Computed values

Compound, Space group, Theory, Result
Tl2ThI4Cl2, C2/m, r2SCAN+rVV10, mean net atomic charge of Tl from Bader analysis 0.70 e; mean net atomic charge of Th from Bader analysis 2.37 e; mean net atomic charge of I from Bader analysis -0.59 e; mean net atomic charge of Cl from Bader analysis -0.70 e
hexagonal HfRh6SiP3, P-6, r²SCAN, mean net atomic charge of Hf from Bader analysis 1.93 e; mean net atomic charge of Rh from Bader analysis -0.36 e; mean net atomic charge of Si from Bader analysis 0.71 e; mean net atomic charge of P from Bader analysis -0.17 e
orthorhombic AgCu3S2, Ibam, r²SCAN, mean net atomic charge of Ag from Bader analysis 0.40 e; mean net atomic charge of Cu from Bader analysis 0.40 e; mean net atomic charge of S from Bader analysis -0.81 e
EuCd2As2, P-3m1, r2SCAN+rVV10, mean net atomic charge of Eu from Bader analysis 1.38 e; mean net atomic charge of Cd from Bader analysis 0.48 e; mean net atomic charge of As from Bader analysis -1.17 e
orthorhombic V2CrCo3, Cmmm, r²SCAN, mean net atomic charge of V from Bader analysis 0.95 e; mean net atomic charge of Cr from Bader analysis 0.55 e; mean net atomic charge of Co from Bader analysis -0.82 e
rhombohedral Eu3Pt7B2, R-3m, r²SCAN, mean net atomic charge of Eu from Bader analysis 1.37 e; mean net atomic charge of Pt from Bader analysis -0.68 e; mean net atomic charge of B from Bader analysis 0.32 e
monoclinic Mo2Ni5Pt5, C2/m, r²SCAN, mean net atomic charge of Mo from Bader analysis 1.12 e; mean net atomic charge of Ni from Bader analysis 0.14 e; mean net atomic charge of Pt from Bader analysis -0.59 e
Sc5As4S, I4/m, r²SCAN, mean net atomic charge of Sc from Bader analysis 1.68 e; mean net atomic charge of As from Bader analysis -1.73 e; mean net atomic charge of S from Bader analysis -1.49 e
hexagonal Ba4Nb2O9, P6_3/m, r²SCAN, mean net atomic charge of Ba from Bader analysis 1.60 e; mean net atomic charge of Nb from Bader analysis 2.77 e; mean net atomic charge of O from Bader analysis -1.33 e
NpP2BrO8, P-1, r²SCAN, mean net atomic charge of Np from Bader analysis 2.92 e; mean net atomic charge of P from Bader analysis 3.88 e; mean net atomic charge of Br from Bader analysis 0.39 e; mean net atomic charge of O from Bader analysis -1.38 e
tetragonal Pt9In2Ga, P4/mmm, r²SCAN, mean net atomic charge of Pt from Bader analysis -0.37 e; mean net atomic charge of In from Bader analysis 1.15 e; mean net atomic charge of Ga from Bader analysis 1.00 e
monoclinic BaFe3As3, P2_1/m, r²SCAN, mean net atomic charge of Ba from Bader analysis 1.36 e; mean net atomic charge of Fe from Bader analysis 0.39 e; mean net atomic charge of As from Bader analysis -0.85 e